Within BEEF-vdW on rev-vdW-DF2 geometries, an ordered monolayer of the thiol C6H5F9S (R-SH → RS* + ½ H2, R = 1H,1H,2H,2H-perfluorohexyl) on adsorbate-free Cu(100) surface (areal density 2.63 nm⁻², 1-molecule supercell) (remark: not checked against measurements) is found to have a work function of the bare surface of 4.73 eV.

the gas-phase dissociative ionization e⁻ + Nb(O)H(OiPr)2 → NbH(OiPr)2 + O⁺ + 2 e⁻ was studied in r2SCAN-D4//ωB97X-D3(BJ) (remark: not checked against measurements), where its thermochemical reaction threshold ΔE(0 K) equals 21.45 eV.

A Hg-on-Ti substitution (Hg_Ti) in rutile O₂Ti [P4₂/mnm] (spin state with total moment 1 μB for defect charge +1 and 0 μB for defect charge 0) was studied in HISS (remark: one charge is never the lowest (negative U); depends on the cell's size; such values missed their lab check), where its E(q = +1, Req of q = 0) − E(q = +1, Req of q = +1) equals 1.00 eV, its Huang–Rhys factor S for relaxation in charge state +1 from the geometry of charge state 0 equals 17, its ħω_eff, charge state q = +1, along the +1/0 configuration coordinate equals 51 meV, its E(q = 0, Req of q = +1) − E(q = 0, Req of q = 0) equals 1.07 eV, its Huang–Rhys factor S for relaxation in charge state 0 from the geometry of charge state +1 equals 19 and its ħω_eff, charge state q = 0, along the +1/0 configuration coordinate equals 51 meV.

Within r2SCAN+rVV10//rev-vdW-DF2, the Hf(NH₃)Cl₃*-to-Hf(HCl)(NH₂)Cl₂* step over the Hf/N-terminated HfN(100) facet (remark: this method puts whole depositions too far uphill) is found to have a reaction energy at infinite separation of the adsorbed species of 1.64 eV.

the second intermediate in the aqueous cleavage of the B-O bond of B(OH)2-OSi(OH)3 (a cluster model of borosilicate glass) by HF (6 further explicit waters, etchant at 1 mol/L, associative path; at this point: adduct) was studied in B3LYP-D4/C-PCM, where its B(central)–O(leaving) bond length equals 1.594 angstrom, its length of the new B-F bond equals 1.419 angstrom and its angle between the newly bound group and the leaving group at the reaction center equals 103 °.

Within harmonic transition-state theory on optB88-vdW//rev-vdW-DF2, the reaction AlH(CH3)F* → Al(CH3)F* + H* on Al/Ru-terminated RuAl(110) (remark: the same calculation in rev-vdW-DF2 missed its lab check on barriers) is found to have a log10 of the forward rate constant in s⁻¹ at 200 °C of 11.0, a log10 of the forward rate constant in s⁻¹ at 300 °C of 11.4, a log10 of the forward rate constant in s⁻¹ at 400 °C of 11.7, a log10 of the backward rate constant in site⁻¹ s⁻¹ at 300 °C and unit coverages of 13.1 and a log10 of the reactive sticking coefficient at 300 °C of 0.0.

Within r2SCAN on HSE06 geometries, Hf on Al's site next to Hf on Al's site in wurtzite AlN [P63mc] (charge -1, spin 1/2, about Cs symmetry) is found to have a spin population summed over all Al atoms of 0.23 electrons, a spin population summed over all Hf atoms of 0.49 electrons and a spin population summed over all N atoms of 0.29 electrons.

HI_ad on the Si termination of tetragonal WSi₂(112) already bearing O adatoms at an areal density of 14.5 nm⁻² (periodic surface cell of 1.24 square nanometres) was studied in optB88-vdW//rev-vdW-DF2 (remark: the same calculation in rev-vdW-DF2 missed its lab check on clean surfaces; the surface itself rearranges; the layer has a lower arrangement that the search missed; may include a further rebuilding of the surface), where its adsorption energy (negative values indicate binding) equals -0.45 eV.

Within PBEsol, the band of the bend of CH bonded to two C and Ir (the 2nd highest in wavenumber of 8 such; 2 modes per cell) at the reacting site after the step O-H* + Ir(EtCp)(cod) → O-Ir(cod)* + EtCpH (cod = 1,5-cyclooctadiene) on α-cristobalite SiO₂(101) with a single-silanol density of 4.9 nm⁻² (slab model with a cell area of 1.6 nm²) (remark: not checked against measurements; another conformer than in r2SCAN+rVV10; the product may have lower forms; rough, from few k-points) is found to have a total in-plane IR intensity per cell (both components added) of 0.6 km/mol.

The Si–H complex (Si_Sb–Hᵢ) in GaSb-I (charge 0, C3v symmetry, local vibrational mode: the 3rd highest of 4, 2-fold degenerate) was studied in HSE06 at r2SCAN's lattice, where its harmonic wavenumber for a supercell of 64 lattice sites with single-k-point sampling equals 361 1/cm.

Within PBE0-D3(BJ)/SMD//B3LYP-D4, Ge–O bond cleavage in Ge(OH)₃-OGe(OH)₃ (a cluster model of GeO₂) by HF in aqueous solution (extra explicit waters: 2, etchant: 1 M, mechanism: associative) (remark: this method missed its lab check; the vibrations don't confirm a saddle) is found to have a ΔG‡ for Ge-O bond cleavage via TS3 measured from the separated reactants at 25 °C of 24.6 kJ mol⁻¹.

One I atom captured by the Si monovacancy in orthorhombic SiTi [Pnma] (I coordination: 7 Ti + 3 Si) was studied in r2SCAN, where its shortest I-Ti interatomic distance equals 2.60 angstrom, its shortest I-Si interatomic distance equals 2.72 angstrom and its d(I–V_Si) with the vacancy at the nearest ideal Si site equals 0.17 angstrom.

An O atom (bonded to 1 Ga and 3 Zn; 2.39 Å from the defect) at an O vacancy with one H 2.1 Å away (charge -1; as H on metal; the missing O was bonded to 1 Ga and 3 Zn; the metals nearest to the vacant site are Ga at 1.5 Å, Zn at 1.7 Å, Zn at 1.8 Å, Zn at 2.0 Å and Zn at 3.3 Å) in amorphous indium gallium zinc oxide with an atomic ratio of In:Ga:Zn = 1:1:2 was studied in LAK on r2SCAN geometries (remark: such values missed their lab check; a learned potential made the glass; it may ionize in a larger cell; metals trap two of the electrons, and in HSE06 such forms are almost never as stable as charge +1), where its C_Q(¹⁷O) equals -2.43 MHz.

a bilayer of GaSe-type GaInS2 (S-In-Ga-S from the bottom) on ZrS2 in AbC AccA stacking (sites lettered from the bottom, anions in capitals, strained to a common lattice) was studied in HSE06-D3(BJ) on r2SCAN+rVV10 geometries (remark: not checked against measurements), where its potential step ΔV (upper minus lower vacuum) equals 422.8 mV.

Within rev-vdW-DF2, CH3CCHCCH2 adsorbed on Al/Cu-terminated η2-CuAl(001) (axes b < c < a) is found to have a Bader net charge Q_ads of -1.67 e, an adsorption-induced work function shift Δφ for a surface area of 1.23 nm² per adsorbate of -0.05 eV and a highest harmonic wavenumber of the adsorbate of 3024 1/cm.

Within DD-PBE0, one Cl atom replacing one O atom in amorphous In-Ga-Zn oxide (In:Ga:Zn atomic ratio 4:1:1) (site-averaged value) (remark: a learned potential made the glass; not checked against measurements; the sites that gave a value needn't be typical) is found to have a ΔE for filling V_O with ½Cl₂ (q = +2 → +1, EF = E_CBM, negative if favorable) of -1.42 eV.